Computed values

[r2SCAN+U] MnGa2WO8 (space group Cmmm, orthorhombic): average partial charge on manganese by Bader partitioning = 2.05 e, average partial charge on gallium by Bader partitioning = 2.05 e, average partial charge on tungsten by Bader partitioning = 3.26 e, average partial charge on oxygen by Bader partitioning = -1.18 e
[r2SCAN+rVV10] C3H8MgN2O6 (space group P212121, orthorhombic): average partial charge on nitrogen by Bader partitioning = -0.78 e, average partial charge on hydrogen by Bader partitioning = 0.33 e, average partial charge on magnesium by Bader partitioning = 1.77 e, average partial charge on carbon by Bader partitioning = 1.72 e, average partial charge on oxygen by Bader partitioning = -1.33 e
[r2SCAN meta-GGA] Sr2BiRhO6 (space group C2/m, monoclinic): average partial charge on strontium by Bader partitioning = 1.63 e, average partial charge on bismuth by Bader partitioning = 2.41 e, average partial charge on rhodium by Bader partitioning = 1.47 e, average partial charge on oxygen by Bader partitioning = -1.19 e
[r2SCAN meta-GGA] ScZr4P5 (space group I4/mmm): average partial charge on scandium by Bader partitioning = 1.67 e, average partial charge on zirconium by Bader partitioning = 1.77 e, average partial charge on phosphorus by Bader partitioning = -1.75 e
[r2SCAN+rVV10] KPb2SbCl8 (space group P2/m): average partial charge on potassium by Bader partitioning = 0.86 e, average partial charge on lead by Bader partitioning = 1.35 e, average partial charge on antimony by Bader partitioning = 1.73 e, average partial charge on chlorine by Bader partitioning = -0.66 e
[r2SCAN meta-GGA] La5Co2Pt (space group I4/mcm, tetragonal): average partial charge on lanthanum by Bader partitioning = 0.95 e, average partial charge on cobalt by Bader partitioning = -1.35 e, average partial charge on platinum by Bader partitioning = -2.03 e
[r2SCAN meta-GGA] tinaksite (K2NaCa2TiSi7O19(OH)): average partial charge on oxygen by Bader partitioning = -1.61 e
[r2SCAN meta-GGA] TbGa3 (space group Pm-3m): average partial charge on terbium by Bader partitioning = 1.32 e, average partial charge on gallium by Bader partitioning = -0.44 e
[r2SCAN meta-GGA] ordered YCu2Sn0.5Ge1.5 (space group P-4m2, tetragonal): average partial charge on yttrium by Bader partitioning = 1.73 e, average partial charge on copper by Bader partitioning = -0.36 e, average partial charge on tin by Bader partitioning = -0.01 e, average partial charge on germanium by Bader partitioning = -0.67 e
[r2SCAN+rVV10] La5SbSe4 (space group I4/mmm, tetragonal): average partial charge on lanthanum by Bader partitioning = 1.55 e, average partial charge on antimony by Bader partitioning = -1.65 e, average partial charge on selenium by Bader partitioning = -1.52 e
[r2SCAN meta-GGA] Ti2RuZn (space group P4/mmm, tetragonal): average partial charge on titanium by Bader partitioning = 1.33 e, average partial charge on ruthenium by Bader partitioning = -1.81 e, average partial charge on zinc by Bader partitioning = -0.86 e
[r2SCAN meta-GGA] V3Sb4 (space group C2/m, monoclinic): average partial charge on vanadium by Bader partitioning = 0.77 e, average partial charge on antimony by Bader partitioning = -0.58 e